DFT results

When Ti4AlSn (C2/m) is calculated with r2SCAN, the second-order elastic constant C11 is 219 GPa, the second-order elastic constant C12 is 76.4 GPa, the second-order elastic constant C13 is 66.5 GPa, the second-order elastic constant C22 is 200 GPa, the second-order elastic constant C23 is 98.8 GPa and the second-order elastic constant C33 is 198 GPa.
When SrCuO2(O2) (P-1) is calculated with r2SCAN, the second-order elastic constant C45 is -11.0 GPa, the second-order elastic constant C46 is 0.8 GPa and the second-order elastic constant C56 is 0.9 GPa.
We ran r2SCAN on MgIn2F8 (C2/m) and found that its second-order elastic constant C44 is 32.1 GPa, its second-order elastic constant C55 is 74.0 GPa, its second-order elastic constant C66 is 33.8 GPa, its second-order elastic constant C15 is -51.9 GPa, its second-order elastic constant C25 is 19.4 GPa and its second-order elastic constant C35 is -5.2 GPa.
We ran r2SCAN+rVV10 on Rb2PtCl6 (Fm-3m) and found that its second-order elastic constant C11 is 30.1 GPa, its second-order elastic constant C12 is 14.1 GPa and its second-order elastic constant C44 is 13.7 GPa.
When BaErAgSe3 (Cmcm) is calculated with r2SCAN+rVV10, the second-order elastic constant C44 is 16.9 GPa, the second-order elastic constant C55 is 27.9 GPa and the second-order elastic constant C66 is 39.1 GPa.
We ran r2SCAN on yttrium borate (P-1) and found that its second-order elastic constant C44 is 38.9 GPa, its second-order elastic constant C55 is 59.0 GPa, its second-order elastic constant C66 is 70.6 GPa, its second-order elastic constant C14 is 4.0 GPa, its second-order elastic constant C15 is -55.4 GPa and its second-order elastic constant C16 is -41.2 GPa.
When Y8CuAl2 (C2/m) is calculated with r2SCAN, the second-order elastic constant C11 is 62.5 GPa, the second-order elastic constant C12 is 38.5 GPa, the second-order elastic constant C13 is 31.0 GPa, the second-order elastic constant C22 is 91.0 GPa, the second-order elastic constant C23 is 36.8 GPa and the second-order elastic constant C33 is 72.9 GPa.
We ran r2SCAN on YScCu4 (Immm) and found that its second-order elastic constant C44 is 17.9 GPa, its second-order elastic constant C55 is 24.2 GPa and its second-order elastic constant C66 is 22.3 GPa.